Task: estimate the r2SCAN+U result for tetragonal barium copper oxide (BaCu₂O₂) in I4₁/amd.
Answer: BTE-calculated LTC along the a axis at room temperature using r2SCAN+U 2.90 W m-1 K-1, lattice contribution to the thermal conductivity along b at room temperature (Peierls–Boltzmann equation, r2SCAN with a Hubbard U correction) 2.90 W m-1 K-1, κL along c at room temperature (r2SCAN+U, phonon BTE) 2.23 W m-1 K-1, largest principal value of the r2SCAN+U BTE lattice thermal conductivity tensor at room temperature 2.90 W m-1 K-1, phonon mean free path at 50% cumulative lattice thermal conductivity at room temperature (BTE, r2SCAN+U) 11.3 nm and κl,avg (300 K, isotopically pure, BTE, r²SCAN+U) 2.69 W m-1 K-1